Formula & Space group & Case & Functional & Remark & Result \\
\hline
rhombohedral Zr4NbN5 & R-3m & - & mBEEF & - & DOS near EF (about ±0.4 eV) 0.335 states/eV per atom \\
tetragonal Ti2Pt2InBi(110) slab & I-42d & film thickness 8.8 Å & DFT-PBEsol & - & surface energy σ 1.59 J/m^2 \\
monoclinic MgAgSe2O6 & C2/m & Sb_Se center, on 1 of 6 sublattice sites & mBEEF & doubtful: the average over energy may be far from the value at the Fermi level itself, and can even change the other way & DOS near EF (about ±0.4 eV) 0.287 states/eV per atom \\
trigonal Al & P31m & - & DFT-PBEsol & - & length of lattice vector a 7.767 Å; unit cell dimension c 2.854 Å \\
pyrite-type RuS2 & Pa-3 & As_S center, on 1 of 16 sublattice sites & PET-OMat-S (machine-learned potential) & - & substitution energy 0.67 eV \\
VCo2Si3 & R3m & Ir substituting for Co (next to 5 Si and 3 V), 1 in 8 & DFT-HSE06 & - & DOS near EF (about ±0.4 eV) 0.346 states/eV per atom \\
trigonal HfPt2O6(10-11) slab & P-31m & film thickness 12.5 Å & HISS & - & calculated band gap Eg 2.61 eV \\
tetragonal Ba2IrO4 & I4/mmm & K_Ba center, on 1 of 10 sublattice sites & DFT-r2SCAN & - & length of lattice vector a 3.988 Å; unit cell dimension c 13.39 Å; mean distance between the dopant and its 9 nearest neighbours 2.850 Å; per-atom volume change ΔV/V0 -0.793 % \\